First-principles data

## Hf4AuC2N in R-3m, (01-15) facet
PBEsol results
surface energy: 2.0 J/m2

## Fe2Al in C2/m, (131) facet
r2SCAN results
surface energy: 2.1 J/m2

## CdZn15Ge16As8P24 in P1, (1-32) surface
r2SCAN results
surface energy: 0.8 J/m2

## Mg4Hg11VS16 in Fmm2, (100) surface
r2SCAN+rVV10 results
surface energy: 0.5 J/m2

## Sc3Ir2In3 in P-62m, (11-20) facet
r2SCAN results
surface energy: 1.4 J/m2

## ErNiSn in Pnma, (201) facet, spin polarization neglected
r2SCAN results
surface energy: 1.4 J/m2

## ScTi2N in Cmmm, (021) surface
r2SCAN results
surface energy: 1.9 J/m2

## Fe9Co7 in Pm-3m, (100) facet
r2SCAN+rVV10 results
surface energy: 3.3 J/m2

## L12 GdAl3, (211) facet
r2SCAN results
surface energy: 1.1 J/m2

## Y7BiV8O32 in I-4, (112) facet
r2SCAN results
surface energy: 1.0 J/m2

## Ba3MgO in Pm-3m, (210) facet
r2SCAN+rVV10 results
surface energy: 0.5 J/m2

## skutterudite rhodium triantimonide, (310) facet
r2SCAN+rVV10 results
surface energy: 1.2 J/m2

## YIn3Al8Sb12 in P1, (101) surface
r2SCAN results
surface energy: 0.6 J/m2

## calcium scandate in Pnma, (001) facet
r2SCAN+rVV10 results
surface energy: 1.4 J/m2

## Mn5Co6Si in Immm, (101) surface
r2SCAN results
surface energy: 2.5 J/m2

## Fe2NiB in Pnma, (011) facet
r2SCAN results
surface energy: 2.4 J/m2

## double perovskite Ba2MgMoO6, (100) facet
r2SCAN+U results
surface energy: 1.2 J/m2

## U2Ni21B6 in Fm-3m, (311) facet, spin polarization neglected
RPBE results
remark: perhaps lowered by a distortion
surface energy: 2.0 J/m2

## Li4F3 in R-3m, (01-15) surface
r2SCAN+D4 results
surface energy: 0.4 J/m2

## BaSr7Cu16Si8Se32 in I222, (011) facet
r2SCAN results
surface energy: 0.4 J/m2

## YScO2(O2) in Cm, (010) facet
r2SCAN results
surface energy: 1.4 J/m2

## Mg2Cd2TeSe3 in C2, (210) surface
r2SCAN results
surface energy: 0.4 J/m2

## Lu3Pt4 in R-3, (10-10) surface
r2SCAN+rVV10 results
surface energy: 1.7 J/m2

## Ni2GaGe3 in R3m, (01-18) facet, spin polarization neglected
r2SCAN results
surface energy: 1.1 J/m2

## Mn6Co5Ge in Cmmm, (010) surface
r2SCAN results
surface energy: 2.0 J/m2

## C4S2F12 in P21/c, (012) facet
r2SCAN+rVV10 results
surface energy: 0.1 J/m2

## Tb5NiPb3 in P63/mcm, (11-21) facet, spin polarization neglected
r2SCAN results
surface energy: 1.1 J/m2

## Cd3(AsO4)2 in P21/c, (120) surface
r2SCAN+rVV10 results
surface energy: 0.8 J/m2

## Cu16Fe7InSn8Se32 in I-42m, (001) facet
r2SCAN results
surface energy: 0.4 J/m2

## AgAu31S16 in R-3m, (10-14) facet
r2SCAN results
remark: may be polar
surface energy: 0.5 J/m2

## Sc2InSe in P63/mmc, (20-21) facet
r2SCAN+rVV10 results
surface energy: 1.0 J/m2

## CrMoO4 in Cmmm, (010) facet
r2SCAN results
surface energy: 1.0 J/m2